Calculated properties

Within PBE0-D3(BJ)//ωB97X-D3(BJ), I⁻ production by DEA to gas-phase SnClI₃ with SnClI₂ as the neutral fragment (remark: not checked against measurements) is found to have a thermochemical threshold energy at 0 K of -0.67 eV.

Within scalar-relativistic CCSD(T), an isolated neutral Rh–Ta atom pair (lowest-energy state found, with respect to the isolated atoms) (remark: not checked against measurements) is found to have an interaction energy (1 Å apart) of 218.5 eV.

Within HSE06 on r2SCAN geometries, crystalline germanium (Fd-3m) with 6.8×10²⁰ cm⁻³ of lead impurities occupying 1.56% of the lattice sites (periodically doped with neutral impurities, r2SCAN cell parameters from before doping, excluding SOC, CB edge read at the L point) (remark: not checked against measurements) is found to have a number of free carriers per dopant in the host's bands of 0.00.

Hydrogen in an interstitial position adjacent to a lithium-for-gallium substitution in wurtzite GaN (P6₃mc, No. 186) (charge -1, C3v symmetry, local vibrational mode: the 6th highest of 6, in a phonon gap) was studied in DFT (r2SCAN), where its share of the mode's kinetic energy (on the defect's Li) equals 0.66, its share of the mode's kinetic energy (on a Ga 2.65 Å from the defect's Li, the highest in share of 3 such) equals 0.05, its share of the mode's kinetic energy (on a Ga 2.65 Å from the defect's Li, the 2nd highest in share of 3 such) equals 0.05, its share of the mode's kinetic energy (on a Ga 2.65 Å from the defect's Li, the 3rd highest in share of 3 such) equals 0.04, its share of the mode's kinetic energy (on an N 1.01 Å from the defect's H) equals 0.03 and its angle of the motion from the c axis (for the defect's Li) equals 2 degrees.